Relaxed structures from a DFT study of these cases:
- solid C8H20O2Si (SMILES CC(C)(C)[Si](O)(O)C(C)(C)C); molecular crystal
- gaseous C8H20O2Si (SMILES CC(C)(C)[Si](O)(O)C(C)(C)C)

They can include metastable forms, forms that only their symmetry keeps from distorting, and reference structures, such as a clean host or a free molecule. Many lattices were held, and may come from another functional.

The crystal (C8H20O2Si), relaxed in rev-vdW-DF2 with the lattice free:
{"group": "C2/c", "cell": {"a": 20.298, "b": 10.372, "c": 20.277, "beta": 103.84}, "sites": [["C", "8f", 0.0251, 0.3411, 0.8604], ["C", "8f", 0.0301, 0.1007, 0.8775], ["C", "8f", 0.065, 0.3847, 0.0424], ["C", "8f", 0.0707, 0.144, 0.0583], ["C", "8f", 0.0711, 0.2815, 0.363], ["C", "8f", 0.0724, 0.2235, 0.877], ["C", "8f", 0.1092, 0.264, 0.0432], ["C", "8f", 0.113, 0.1568, 0.275], ["C", "8f", 0.1131, 0.2107, 0.822], ["C", "8f", 0.1234, 0.3986, 0.2799], ["C", "8f", 0.1262, 0.2748, 0.3222], ["C", "8f", 0.1491, 0.243, 0.5762], ["C", "8f", 0.1744, 0.2796, 0.1003], ["C", "8f", 0.1984, 0.1077, 0.678], ["C", "8f", 0.2005, 0.3498, 0.6873], ["C", "8f", 0.2067, 0.2345, 0.6414], ["H", "8f", 0.0021, 0.0818, 0.6739], ["H", "8f", 0.0039, 0.1089, 0.5877], ["H", "8f", 0.0071, 0.3523, 0.6033], ["H", "8f", 0.009, 0.3306, 0.6907], ["H", "8f", 0.0147, 0.3743, 0.0072], ["H", "8f", 0.0205, 0.2896, 0.3278], ["H", "8f", 0.0205, 0.1346, 0.0227], ["H", "8f", 0.0537, 0.4313, 0.8605], ["H", "8f", 0.0566, 0.4019, 0.0936], ["H", "8f", 0.0619, 0.1632, 0.2403], ["H", "8f", 0.062, 0.1507, 0.11], ["H", "8f", 0.0621, 0.0147, 0.8926], ["H", "8f", 0.0711, 0.1949, 0.3944], ["H", "8f", 0.0713, 0.4142, 0.2485], ["H", "8f", 0.0777, 0.3656, 0.3972], ["H", "8f", 0.0781, 0.193, 0.772], ["H", "8f", 0.0893, 0.4718, 0.0278], ["H", "8f", 0.0994, 0.0546, 0.0559], ["H", "8f", 0.0997, 0.242, 0.5903], ["H", "8f", 0.115, 0.0663, 0.3037], ["H", "8f", 0.1374, 0.4851, 0.3119], ["H", "8f", 0.1422, 0.2987, 0.818], ["H", "8f", 0.1462, 0.1005, 0.6852], ["H", "8f", 0.149, 0.3527, 0.6965], ["H", "8f", 0.1494, 0.1298, 0.832], ["H", "8f", 0.1498, 0.161, 0.5417], ["H", "8f", 0.1498, 0.1494, 0.2431], ["H", "8f", 0.1516, 0.3324, 0.5475], ["H", "8f", 0.1574, 0.3939, 0.245], ["H", "8f", 0.1603, 0.2904, 0.1494], ["H", "8f", 0.1851, 0.039, 0.9453], ["H", "8f", 0.1932, 0.4635, 0.4359], ["H", "8f", 0.2035, 0.3661, 0.0929], ["H", "8f", 0.207, 0.0224, 0.6486], ["H", "8f", 0.2084, 0.1955, 0.1043], ["H", "8f", 0.209, 0.4422, 0.6637], ["H", "8f", 0.2317, 0.3734, 0.9797], ["H", "8f", 0.2333, 0.1018, 0.7287], ["H", "8f", 0.2368, 0.3435, 0.7373], ["H", "8f", 0.2377, 0.1238, 0.4769], ["O", "8f", 0.1838, 0.373, 0.9507], ["O", "8f", 0.1895, 0.1175, 0.974], ["O", "8f", 0.2082, 0.1226, 0.4292], ["O", "8f", 0.2149, 0.3773, 0.4448], ["Si", "8f", 0.1373, 0.2449, 0.9607], ["Si", "8f", 0.2105, 0.2602, 0.3871]]}

A free molecule (8 C, 20 H, 2 O and 1 Si atoms), relaxed in rev-vdW-DF2:
31
pbc="F F F"
H 1.608 -0.233 2.463
H 2.36 -1.726 -0.397
H -1.856 -2.161 2.48
H -0.489 -1.161 3.01
H -0.198 -2.622 2.018
H -2.655 -2.181 0.157
H -1.845 -1.268 -1.136
H -1.046 -2.69 -0.425
H -2.919 -0.096 1.586
H -2.179 0.851 0.277
H -1.519 0.95 1.93
H 2.519 1.834 -2.135
H 2.669 0.085 -1.876
H 3.033 1.223 -0.542
H 0.218 1.43 -2.992
H -1.063 0.749 -1.965
H 0.221 -0.309 -2.606
H 0.679 3.157 -1.185
H 1.126 2.65 0.467
H -0.546 2.448 -0.109
O 1.518 0.314 1.665
O 1.427 -1.767 -0.133
C -0.872 -1.764 2.17
C -1.673 -1.815 -0.197
C -1.955 0.267 1.184
C 2.362 1.029 -1.394
C 0.013 0.692 -2.195
C 0.512 2.389 -0.407
C -1.033 -0.927 0.885
C 0.881 1.002 -0.964
Si 0.703 -0.347 0.366
